Simulation summary

We ran PBEsol+DMFT on MgCoCrS4 (Imma) and found that its maximum PM-phase persistent d-shell moment is 3.105 Bohr magnetons and its maximum equal-time d-shell moment is 3.317 Bohr magnetons.
We ran PBEsol+DMFT on a neutral Mn-on-Ga antisite defect in AlGaMn (P4₂/mmc) (simulation box of 24 atoms) and found that its maximum PM-phase persistent d-shell moment is 3.539 Bohr magnetons and its maximum equal-time d-shell moment is 3.691 Bohr magnetons.
We ran PBEsol+DMFT on a Si atom occupying a Ge lattice site in Cr₃GeC (Cmcm) (substituted fraction x = 1/6) and found that its maximum PM-phase persistent d-shell moment is 0.720 Bohr magnetons and its maximum equal-time d-shell moment is 2.060 Bohr magnetons.
We ran PBEsol+DMFT on Pt5Ni2Si (Pbam) and found that its maximum PM-phase persistent d-shell moment is 0.408 Bohr magnetons and its maximum equal-time d-shell moment is 1.052 Bohr magnetons.
When an Al atom occupying a Hg lattice site in HgMnTe₂ (R3̄m) (substituted fraction x = 1/7) is calculated with PBEsol+DMFT, the maximum PM-phase persistent d-shell moment is 3.307 Bohr magnetons and the maximum equal-time d-shell moment is 3.504 Bohr magnetons.
We ran PBEsol+DMFT on a neutral Pd-site vacancy in Ni₄PdCo₂Fe (P4̄m2) (simulation box of 32 atoms) and found that its maximum PM-phase persistent d-shell moment is 2.468 Bohr magnetons and its maximum equal-time d-shell moment is 2.722 Bohr magnetons.
When WV₂ (P6₃/mmc) is calculated with PBEsol+DMFT, the maximum PM-phase persistent d-shell moment is 0.186 Bohr magnetons, the maximum equal-time d-shell moment is 1.852 Bohr magnetons and the mass enhancement factor is 1.171.
When Cr substituting for Pb in pyrite-type PbO2 (Pa-3) (1 in 8) is calculated with PBEsol+DMFT, the maximum PM-phase persistent d-shell moment is 2.017 Bohr magnetons and the maximum equal-time d-shell moment is 2.379 Bohr magnetons.